Simulation summary

r²SCAN+rVV10 predicts that polar orthorhombic (Pca21) HfO2 with Sc on 6.25% of the cation sites and compensating vacancies on 1.56% of the O sites (clamped to the polar phase's (111) plane at 0% biaxial strain, in its own lowest orientation, one quasi-random Hf30Sc2O63 cell) has an effective number of nearest neighbors of Sc of 6.2, a mean interatomic distance from Sc to its bonded neighbors of 2.135 Å, an effective number of nearest neighbors of Hf of 6.7, a mean interatomic distance from Hf to its bonded neighbors of 2.128 Å, an effective number of nearest neighbors of O of 3.4 and a mean interatomic distance from O to its bonded neighbors of 2.128 Å.